Computed values

- an adlayer of HCOO on W(110), 1.14 nm² cell: rev-vdW-DF2 Φ at 0.9 adsorbates per nm² 4.92 eV, mean atoms-in-molecules (Bader) net charge per adsorbate at 0.9 per square nanometre -1.55 e, Φ at 7.0 adsorbates per nm² 3.16 eV, mean atoms-in-molecules (Bader) net charge per adsorbate at 7.0 per square nanometre -0.69 e, Φ at 7.9 adsorbates per nm² 4.49 eV, mean atoms-in-molecules (Bader) net charge per adsorbate at 7.9 per square nanometre -0.65 e
- (10-10) face of beta-Si3N4 bearing 4.5 NH2 and 4.5 NH species per square nanometre, surface Si atom (bonded to 4 N; 3.2 Å below the surface's top heavy atom; one of 6 alike): r²SCAN ΔSCF on r²SCAN+rVV10 geometries (remark: its lab check passed, but had no case like this) Si 2p3/2 CEBE (vs. vacuum, calibrated to one measured line) 105.54 eV